compound, system, method, remark, result
amorphous 1:4:1 indium-gallium-zinc oxide, "O atom (bonded to 1 In, 2 Ga and 1 Zn; 2.61 Å from the defect) at interstitial H (charge -1; as H on metal; nearest metals Zn at 1.8 Å, In at 1.9 Å, Ga at 2.9 Å, Zn at 2.9 Å and In at 3.1 Å)", r²SCAN, such values missed their lab check; a learned potential made the glass; usually not the lowest form at this charge, ¹⁷O quadrupolar coupling constant C_Q 1.16 MHz; η_Q 0.63
amorphous In-Zn oxide (In:Zn = 2:1), "O atom (bonded to 3 In at 2.07 to 2.16 Å), defect-free, quenched sample 7", r2SCAN with semicore states, such values missed their lab check; a learned potential made the glass, ¹⁷O quadrupolar coupling constant C_Q 3.43 MHz
non-crystalline Ga-Zn oxide of metal composition Ga:Zn = 2:1, "O atom (bonded to 3 Ga; 2.97 Å from the defect) at an O vacancy (charge +2; the missing O was bonded to 3 Ga; nearest metals Ga at 2.1 Å, Ga at 2.1 Å, Ga at 2.6 Å, Ga at 2.8 Å and Zn at 2.9 Å)", r²SCAN, such values missed their lab check; a learned potential made the glass, ¹⁷O quadrupolar coupling constant C_Q 5.83 MHz; η_Q 0.25
amorphous Ga-Zn oxide (Ga:Zn = 1:1), "O atom (bonded to 1 Ga and 2 Zn; 3.51 Å from the defect) at an O vacancy (charge +2; the missing O was bonded to 2 Ga and 1 Zn; nearest metals Ga at 2.7 Å, Ga at 3.2 Å, Ga at 3.3 Å, Zn at 3.4 Å and Ga at 3.5 Å)", HSE06 on r2SCAN geometries, such values missed their lab check; a learned potential made the glass; includes a lasting rearrangement of the glass, ¹⁷O quadrupolar coupling constant C_Q 4.49 MHz
non-crystalline In-Ga oxide of metal composition In:Ga = 2:1, "O atom (bonded to 2 In and 1 Ga; 3.09 Å from the defect) at interstitial H (charge -1; as H on metal; nearest metals In at 1.8 Å, In at 2.3 Å, Ga at 2.5 Å, In at 3.2 Å and Ga at 3.5 Å)", HSE06 on r2SCAN geometries, such values missed their lab check; a learned potential made the glass; usually not the lowest form at this charge, ¹⁷O quadrupolar coupling constant C_Q 5.10 MHz
amorphous In-Ga-Zn oxide (In:Ga:Zn = 1:1:2), "O atom (bonded to 1 In and 3 Zn; 2.94 Å from the defect) at interstitial H (charge -1; as H on metal; nearest metals Ga at 1.7 Å, In at 1.9 Å, Zn at 2.8 Å, Zn at 2.9 Å and Zn at 3.2 Å)", HSE06 on r2SCAN geometries, such values missed their lab check; a learned potential made the glass; usually not the lowest form at this charge, ¹⁷O quadrupolar coupling constant C_Q 2.23 MHz
amorphous In-Ga oxide (In:Ga = 1:2), "O atom (bonded to 3 In; 3.08 Å from the defect) at an O vacancy holding one H (charge +1; as H on metal; the missing O was bonded to 1 In and 2 Ga; nearest metals Ga at 1.7 Å, In at 2.2 Å, Ga at 2.4 Å, In at 3.2 Å and Ga at 3.6 Å)", r²SCAN, such values missed their lab check; a learned potential made the glass, ¹⁷O quadrupolar coupling constant C_Q 3.99 MHz; η_Q 0.12
amorphous In-Ga-Zn oxide (In:Ga:Zn = 3:2:1), "O atom (bonded to 2 In, 1 Ga and 1 Zn; 2.73 Å from the defect) at interstitial H (charge -1; as H on metal; nearest metals Zn at 1.8 Å, In at 1.9 Å, Ga at 2.6 Å, Ga at 3.0 Å and In at 3.0 Å)", r²SCAN, such values missed their lab check; a learned potential made the glass; usually not the lowest form at this charge, ¹⁷O quadrupolar coupling constant C_Q 2.73 MHz; η_Q 0.48
non-crystalline Ga-Zn oxide of metal composition Ga:Zn = 5:1, "O atom (bonded to 2 Ga and 1 Zn; 2.94 Å from the defect) at interstitial H (charge -1; as H on metal; nearest metals Ga at 1.5 Å, Zn at 2.0 Å, Ga at 3.0 Å, Ga at 3.3 Å and Ga at 3.3 Å)", r²SCAN, such values missed their lab check; a learned potential made the glass; usually not the lowest form at this charge; includes a lasting rearrangement of the glass, ¹⁷O quadrupolar coupling constant C_Q 5.48 MHz; η_Q 0.23
non-crystalline In-Ga oxide of metal composition In:Ga = 3:1, "O atom (bonded to 4 In at 2.12 to 2.58 Å), defect-free, quenched sample 5", r2SCAN with semicore states, such values missed their lab check; a learned potential made the glass, ¹⁷O quadrupolar coupling constant C_Q 6.65 MHz
non-crystalline In-Zn oxide of metal composition In:Zn = 5:1, "O atom (bonded to 2 In and 2 Zn; to 1 In and 2 Zn without the defect; 2.65 Å from the defect) at interstitial H (charge -1; as H on metal; nearest metals Zn at 1.7 Å, In at 1.9 Å, In at 2.3 Å, In at 3.1 Å and In at 3.4 Å)", LAK on r2SCAN geometries, such values missed their lab check; a learned potential made the glass; usually not the lowest form at this charge, ¹⁷O quadrupolar coupling constant C_Q 3.51 MHz
amorphous 1:2:1 indium-gallium-zinc oxide, "O atom (bonded to 2 In and 1 Ga at 1.86 to 2.19 Å), defect-free, quenched sample 8", LAK on r2SCAN geometries, "such values missed their lab check; a learned potential made the glass; the sign means little, as η is near 1", ¹⁷O quadrupolar coupling constant C_Q -4.25 MHz
amorphous Ga2O3, "O atom (bonded to 3 Ga; to 4 Ga without the defect; 1.72 Å from the defect) at an O vacancy holding one H (charge +1; as H on metal; the missing O was bonded to 3 Ga; nearest metals Ga at 1.8 Å, Ga at 2.1 Å, Ga at 2.4 Å, Ga at 3.2 Å and Ga at 3.5 Å)", HSE06 on r2SCAN geometries, such values missed their lab check; a learned potential made the glass, ¹⁷O quadrupolar coupling constant C_Q 5.66 MHz
amorphous In-Ga oxide (In:Ga = 1:5), "O atom (bonded to 1 In and 2 Ga; 2.48 Å from the defect) at interstitial H (charge -1; as a hydroxyl; nearest metals Ga at 2.3 Å, Ga at 2.5 Å, Ga at 2.6 Å, Ga at 2.7 Å and Ga at 2.7 Å)", LAK on r2SCAN geometries, "such values missed their lab check; a learned potential made the glass; metals trap two of the electrons, and in HSE06 such forms are almost never as stable as charge +1; includes a lasting rearrangement of the glass", ¹⁷O quadrupolar coupling constant C_Q 5.43 MHz
amorphous 2:1:3 indium-gallium-zinc oxide, "O atom (bonded to 2 Ga and 2 Zn; 3.20 Å from the defect) at interstitial H (charge +1; as a hydroxyl; nearest metals Zn at 2.3 Å, Zn at 2.5 Å, Zn at 2.5 Å, Zn at 2.6 Å and Ga at 2.8 Å)", r²SCAN, "such values missed their lab check; a learned potential made the glass; the sign means little, as η is near 1", ¹⁷O quadrupolar coupling constant C_Q -2.83 MHz; η_Q 0.95
amorphous In-Ga-Zn oxide (In:Ga:Zn = 2:1:2), "O atom (bonded to 1 In, 2 Ga and 1 Zn; 2.57 Å from the defect) at an O vacancy with one H 3.5 Å away (charge -1; as H on metal; the missing O was bonded to 2 In and 1 Zn; the metals nearest to the vacant site are In at 1.6 Å, Zn at 1.7 Å, Zn at 1.8 Å, In at 3.6 Å and Zn at 4.0 Å)", LAK on r2SCAN geometries, "such values missed their lab check; a learned potential made the glass; metals trap two of the electrons, and in HSE06 such forms are almost never as stable as charge +1", ¹⁷O quadrupolar coupling constant C_Q 1.70 MHz
amorphous In-Zn oxide (In:Zn = 1:2), "O atom (bonded to 2 In and 1 Zn; 2.68 Å from the defect) at interstitial H (charge -1; as a hydroxyl; nearest metals Zn at 2.3 Å, In at 2.4 Å, Zn at 2.5 Å, Zn at 2.6 Å and In at 3.1 Å)", r²SCAN, "such values missed their lab check; a learned potential made the glass; it may ionize in a larger cell; metals trap two of the electrons, and in HSE06 such forms are almost never as stable as charge +1; includes a lasting rearrangement of the glass", ¹⁷O quadrupolar coupling constant C_Q 3.21 MHz; η_Q 0.37
amorphous 3:1:1 indium-gallium-zinc oxide, "O atom (bonded to 4 In; 3.31 Å from the defect) at an O vacancy holding two H (charge 0; as two H on metals; the missing O was bonded to 1 In and 2 Ga; nearest metals Ga at 2.0 Å, Ga at 2.2 Å, In at 2.7 Å, In at 3.4 Å and In at 3.6 Å)", LAK on r2SCAN geometries, such values missed their lab check; a learned potential made the glass, ¹⁷O quadrupolar coupling constant C_Q 1.90 MHz
amorphous In-Zn oxide (In:Zn = 1:5), "O atom (bonded to 4 Zn; 3.28 Å from the defect) at interstitial H (charge -1; as H on metal; nearest metals Zn at 1.7 Å, In at 1.9 Å, Zn at 2.7 Å, Zn at 2.8 Å and Zn at 3.0 Å)", r²SCAN, such values missed their lab check; a learned potential made the glass; usually not the lowest form at this charge; includes a lasting rearrangement of the glass, ¹⁷O quadrupolar coupling constant C_Q -2.23 MHz; η_Q 0.57
a-InGaZnO4, "O atom (bonded to 3 Ga; 2.48 Å from the defect) at an O vacancy holding one H (charge -1; as H on metal; the missing O was bonded to 1 In, 2 Ga and 1 Zn; nearest metals Ga at 1.5 Å, Zn at 1.7 Å, In at 2.4 Å, Ga at 2.5 Å and Ga at 2.9 Å)", LAK on r2SCAN geometries, "such values missed their lab check; a learned potential made the glass; it may ionize in a larger cell; metals trap two of the electrons, and in HSE06 such forms are almost never as stable as charge +1", ¹⁷O quadrupolar coupling constant C_Q 4.90 MHz
amorphous In2O3, "O atom (bonded to 4 In at 2.07 to 2.30 Å) (the higher in coupling of 2 such), defect-free, quenched sample 5", LAK on r2SCAN geometries, such values missed their lab check; a learned potential made the glass, ¹⁷O quadrupolar coupling constant C_Q 2.33 MHz
amorphous 4:1:1 indium-gallium-zinc oxide, "O atom (bonded to 2 Ga and 1 Zn; 3.83 Å from the defect) at interstitial H (charge -1; as a hydroxyl; nearest metals Zn at 2.3 Å, In at 2.6 Å, In at 2.6 Å, Zn at 2.9 Å and In at 3.0 Å)", HSE06 on r2SCAN geometries, "such values missed their lab check; a learned potential made the glass; it may ionize in a larger cell; metals trap two of the electrons, and in HSE06 such forms are almost never as stable as charge +1", ¹⁷O quadrupolar coupling constant C_Q 6.18 MHz
amorphous Ga-Zn oxide (Ga:Zn = 1:2), "O atom (bonded to 4 Zn; 3.00 Å from the defect) at an O vacancy holding two H (charge +2; as one H on metal and a hydroxyl; the missing O was bonded to 4 Zn; nearest metals Zn at 1.8 Å, Zn at 1.9 Å, Zn at 2.1 Å, Zn at 2.4 Å and Zn at 3.4 Å)", HSE06 on r2SCAN geometries, such values missed their lab check; a learned potential made the glass, ¹⁷O quadrupolar coupling constant C_Q -2.83 MHz
amorphous 2:3:1 indium-gallium-zinc oxide, "O atom (bonded to 3 Ga; 2.25 Å from the defect) at interstitial H (charge -1; as H on metal; nearest metals Ga at 1.6 Å, Ga at 2.3 Å, Ga at 2.5 Å, Ga at 2.7 Å and Ga at 3.0 Å)", LAK on r2SCAN geometries, such values missed their lab check; a learned potential made the glass; usually not the lowest form at this charge, ¹⁷O quadrupolar coupling constant C_Q 5.14 MHz